First-principles data

K2Zn2ScInCl12 in C2, #5 by DFT-HSE06 -> density 2.583 g/cm³, mean distance to the nearest neighbour 2.559 Å, lattice constant a 15.43 Å, lattice constant b 11.24 Å, lattice constant c 6.488 Å, β of the conventional cell 114.9 °
TaW2SnS8 in Cm, #8, freestanding sheet, 2 ML by HSE06+D3(BJ) -> work function 6.08 eV
In4Ga3AlSe8 in P-42m, #111, cadmium replacing indium (Cd_In), on 1 of 8 sublattice sites by DFT-HSE06 (remark: doubtful: it includes the strain energy of another functional's geometry) -> substitution energy 0.49 eV
SbSeCl in R-3m, #166, freestanding sheet, 1-layer slab by SevenNet-0+D3(BJ) (machine-learned potential) -> cleavage energy 0.28 J/m²
Hf2Ge in I4/mcm, #140 by r²SCAN+rVV10 -> density of states within about 0.4 eV of the Fermi level 0.380 states/eV per atom
(100) NbCrTe5 surface in P21/m, #11, 8.8 Å thick film by HISS -> density of states within about 0.2 eV of the Fermi level 0.279 states/eV per atom, spin polarisation near the Fermi level 38.23 %, largest spin moment on one atom 3.261 μB
Cd4Hg3S5Se2 in Cm, #8, phosphorus replacing sulfur (P_S) (site 4 of 5), on 1 of 15 sublattice sites by DFT-r2SCAN -> substitution energy 1.64 eV
(001) Sc3Se2S surface in Immm, #71, 17.1 Å thick film by DFT-PBEsol -> calculated band gap 0.00 eV